Calculated properties

Compound  Symmetry  Method  net magnetization [μB/atom]
type-VIII clathrate tin  -  r2SCAN+rVV10  0.00
CuGaAl  R-3m  r²SCAN  0.00
BeNiF6  P21/c  r2SCAN+rVV10  0.00
CaSn  Cmcm  PBEsol  0.00
NaHf2RuBi2  P4/mmm  r²SCAN  0.00
CaAlSiBO6  C2  r²SCAN  0.00
Hf7Rh2B10  Cmmm  r²SCAN  0.00
corundum-type In2O3  R-3c  HSE06  0.00
BaPbAl4O2(BO3)4  R-3  r²SCAN  0.00
Ra3H  P6322  r²SCAN  0.21
Cu2CoSiO4  Pmn21  r2SCAN+U  0.00
TiTc2Al  Fm-3m  r²SCAN  0.00
monoclinic zirconium dioxide  P21/c  r²SCAN  0.00
MgAl2SiO6  R3  r2SCAN+rVV10  0.00
Mg5Rh4Hg2  P4/mmm  r²SCAN  0.00
Tl2BaCdBr2F4  P4/nmm  r2SCAN+rVV10  0.00
YSnSi  Cmcm  r²SCAN  0.00
CaTaSiO4N  C2/c  r²SCAN  0.00
La2Bi4O9  P1  r²SCAN  0.00
TiW3N6  P63/mcm  r²SCAN  0.00
CsNaCa4SiAs2  P2/m  r²SCAN  0.00
Ba9As2Se6  Pnnm  r²SCAN  0.00
Mg2Ti3Pt21Cu2  R-3m  r²SCAN  0.00
Ba3Rh2O9  R-3c  r²SCAN  0.00